Simulation summary

Within HSE06 on r²SCAN geometries, interstitial Na at the Si core of the 90° Shockley partial in SiC in F-43m (Burgers vector 1/6⟨112⟩, line along ⟨110⟩, glide plane (111), core structure: glide set, with the double-period reconstruction, one defect per 12.3 Å of line) (remark: not checked against measurements) is found to have a most stable charge state at the dislocation core with the Fermi level at mid-gap of 1 e and a lowest-formation-energy charge state in the bulk crystal, EF at midgap of 1 e.